At the revTPSS level, MnCoRh6 in #123 (lattice parameters set to MnCoPt6 values) shows a net spin moment of 0.9 μB per atom.
At the mBJ level, Ni2GeO4 in Fd-3m (+0.75% biaxial strain in the (001) plane) shows a net spin moment of 0.6 μB per atom.